DFT results

r2SCAN+rVV10 run on (110)-oriented molybdenum with a clean surface, etch step CHF3(g) → CHF2 (on 3 Mo) + F (on 3 Mo) (CHF3 breaking its C-F bond), A = 1.12 nm² per surface cell (remark: not checked against measurements) finished: activation barrier (from the adsorbed state) = 0.96 eV, transition-state energy (relative to the separated reactants) = 0.70 eV, reverse barrier = 2.78 eV, overall barrier (largest rise from any state to a later one) = 0.96 eV
ωB97M-V//r2SCAN+rVV10 with a CCSD(T) cluster correction run on amorphous SiO2 with 4.1 OH per nm², reaction O-H* + SiH3(NEt2) → O-SiH3* + HNEt2 (first ligand exchange), 1.45 nm² cell (remark: r2SCAN+rVV10 missed its lab check on barriers; one patch of a glass that a learned potential made) finished: activation barrier (from an intermediate) = 0.19 eV, transition-state energy (relative to the separated reactants) = -0.90 eV, reverse barrier (from the adsorbed products) = 0.42 eV, overall barrier (largest rise from any state to a later one, desorption included) = 0.61 eV